tetragonal HfTa₂Fe₃ [P4/mmm] was studied in DFT-PBEsol, where its volumetric mass density equals 13.82 g/cm³, its average nearest-neighbour interatomic distance equals 2.619 Å, its cell parameter a equals 3.044 Å, its c equals 9.180 Å and its average of the 8 shortest interatomic distances from the Hf site equals 2.697 Å. rhombohedral SrNiAgSi [R3m] was studied in DFT-r2SCAN, where its volumetric mass density equals 5.667 g/cm³, its average nearest-neighbour interatomic distance equals 2.649 Å, its cell parameter a equals 4.193 Å, its c equals 16.30 Å and its average of the 6 shortest interatomic distances from the Ag site equals 2.588 Å. Within r2SCAN+rVV10, orthorhombic germane [P2₁2₁2₁] is found to have a volumetric mass density of 2.056 g/cm³, an average nearest-neighbour interatomic distance of 1.523 Å and a shortest distance between germanium and a neighbouring atom of 1.522 Å. Within r2SCAN+rVV10, rock-salt GeSe [Fm-3m] is found to have a volumetric mass density of 5.761 g/cm³, an average nearest-neighbour interatomic distance of 2.796 Å, a cell parameter a of 5.591 Å and a shortest distance between germanium and a neighbouring atom of 2.796 Å. Measurements on it find a = 5.73 Å (high-temperature cubic B1). Measurements on GeSe (orthorhombic, Pnma) find a density of 5.6 g/cm³ (298 K). monoclinic ordered LaSc₁.₅Ga₀.₅N₃ [Pm] was studied in DFT-HSE06, where its volumetric mass density equals 5.900 g/cm³, its average nearest-neighbour interatomic distance equals 2.260 Å, its cell parameter a equals 5.901 Å, its lattice constant b equals 3.293 Å, its c equals 8.208 Å and its angle β between the conventional lattice vectors a and c equals 91.81 degrees. Ag2CdSiS3Te [Pm] was studied in DFT-HSE06, where its volumetric mass density equals 4.872 g/cm³, its average nearest-neighbour interatomic distance equals 2.335 Å, its cell parameter a equals 6.837 Å, its lattice constant b equals 8.456 Å, its c equals 7.090 Å and its angle β between the conventional lattice vectors a and c equals 105.3 degrees. tetragonal Ti₄Al [I4/mmm] was studied in DFT-r2SCAN, where its volumetric mass density equals 4.277 g/cm³, its average nearest-neighbour interatomic distance equals 2.857 Å, its cell parameter a equals 2.904 Å, its c equals 20.11 Å and its average of the 14 shortest interatomic distances from the Ti site equals 3.054 Å. orthorhombic SrAu₂ZnSn [F222] (F222-type ordering) was studied in DFT-r2SCAN, where its volumetric mass density equals 9.511 g/cm³, its average nearest-neighbour interatomic distance equals 2.797 Å, its cell parameter a equals 6.255 Å, its lattice constant b equals 11.80 Å and its c equals 18.89 Å. hexagonal Pt₂Ge [P6₃/mmc] was studied in DFT-r2SCAN, where its volumetric mass density equals 16.34 g/cm³, its average nearest-neighbour interatomic distance equals 2.566 Å, its cell parameter a equals 4.180 Å, its c equals 6.217 Å and its mean first-shell distance ⟨R⟩ for the Pt site equals 2.854 Å. monoclinic HfTi₂VN₄ [Cm] was studied in DFT-PBEsol, where its volumetric mass density equals 8.206 g/cm³, its average nearest-neighbour interatomic distance equals 2.114 Å, its cell parameter a equals 19.58 Å, its lattice constant b equals 3.024 Å, its c equals 5.232 Å and its angle β between the conventional lattice vectors a and c equals 95.14 degrees. Within DFT-r2SCAN, rhombohedral MgSc₂HfO₆ [R3̄] is found to have a volumetric mass density of 5.369 g/cm³, an average nearest-neighbour interatomic distance of 2.066 Å, a cell parameter a of 5.395 Å, a c of 14.31 Å and an average of the 3 shortest interatomic distances from the Sc site of 2.058 Å. Within DFT-r2SCAN, bcc gallium [Im3̄m] is found to have a volumetric mass density of 6.377 g/cm³, an average nearest-neighbour interatomic distance of 2.868 Å, a cell parameter a of 3.311 Å and a shortest distance between gallium and a neighbouring atom of 2.868 Å. When Ga (face-centred orthorhombic, Cmce) is measured, the density is 5.91 g/cm³ (293 K). Within DFT-HSE06, Cs2PdIClBr2 [Pm] is found to have a volumetric mass density of 3.724 g/cm³, an average nearest-neighbour interatomic distance of 2.773 Å, a cell parameter a of 7.956 Å, a lattice constant b of 4.913 Å, a c of 7.963 Å and an angle β between the conventional lattice vectors a and c of 95.76 degrees. Within DFT-PBEsol, rhombohedral HfTi₂Cr₂N₅ [R3m] (R3m-type order, 30% pairs of dissimilar atoms) (remark: not the ground state) is found to have a volumetric mass density of 7.931 g/cm³, an average nearest-neighbour interatomic distance of 2.087 Å, a cell parameter a of 3.029 Å and a c of 70.86 Å. Within DFT-PBEsol, cubic ZrMo₂Mn [F4̄3m] is found to have a volumetric mass density of 9.185 g/cm³, an average nearest-neighbour interatomic distance of 2.708 Å, a cell parameter a of 6.253 Å and an average of the 8 shortest interatomic distances from the Zr site of 2.708 Å. monoclinic hafnium germanate [Cm] was studied in DFT-r2SCAN, where its volumetric mass density equals 6.870 g/cm³, its average nearest-neighbour interatomic distance equals 1.855 Å, its cell parameter a equals 12.27 Å, its lattice constant b equals 3.791 Å, its c equals 6.841 Å and its angle β between the conventional lattice vectors a and c equals 106.7 degrees. Within DFT-PBEsol, rhombohedral ordered Hg₀.₇₅Mg₀.₂₅Te [R3m] is found to have a volumetric mass density of 6.875 g/cm³, an average nearest-neighbour interatomic distance of 2.810 Å, a cell parameter a of 4.607 Å, a c of 44.81 Å and an average of the 4 shortest interatomic distances from the Mg site of 2.793 Å. Within DFT-r2SCAN, HfRuRhIn [P42/mmc] is found to have a volumetric mass density of 12.51 g/cm³ and an average nearest-neighbour interatomic distance of 2.778 Å. CaTiIrGa [F-43m] was studied in DFT-HSE06, where its volumetric mass density equals 8.803 g/cm³, its average nearest-neighbour interatomic distance equals 2.778 Å, its cell parameter a equals 6.415 Å and its average of the 8 shortest interatomic distances from the Ca site equals 2.778 Å. monoclinic PbZrSi₂O₇ [C2] was studied in DFT-HSE06, where its volumetric mass density equals 5.388 g/cm³, its average nearest-neighbour interatomic distance equals 1.736 Å, its cell parameter a equals 7.061 Å, its lattice constant b equals 8.817 Å, its c equals 4.695 Å and its angle β between the conventional lattice vectors a and c equals 100.3 degrees. orthorhombic Mg₂AgAuSe₄ [Cmmm] was studied in DFT-r2SCAN, where its volumetric mass density equals 5.906 g/cm³, its average nearest-neighbour interatomic distance equals 2.502 Å, its cell parameter a equals 7.024 Å, its lattice constant b equals 13.95 Å, its c equals 3.842 Å and its mean first-shell distance ⟨R⟩ for the Se site equals 2.646 Å. Within DFT-PBEsol, monoclinic Gd₄GeAsSe₂ [P2/m] is found to have a volumetric mass density of 7.929 g/cm³, an average nearest-neighbour interatomic distance of 2.881 Å, a cell parameter a of 7.108 Å, a lattice constant b of 4.105 Å, a c of 7.114 Å and an angle β between the conventional lattice vectors a and c of 109.5 degrees. tetragonal K₂SCl₄I₂ [I4/mmm] was studied in DFT-r2SCAN, where its volumetric mass density equals 3.043 g/cm³, its average nearest-neighbour interatomic distance equals 2.711 Å, its cell parameter a equals 7.353 Å, its c equals 10.21 Å and its average of the 4 shortest interatomic distances from the S site equals 2.331 Å. Within DFT-PBEsol, Mg2Sc2Li [I4/mmm] is found to have a volumetric mass density of 2.226 g/cm³, an average nearest-neighbour interatomic distance of 2.987 Å, a cell parameter a of 3.404 Å, a c of 18.73 Å and an average of the 8 shortest interatomic distances from the Li site of 2.929 Å.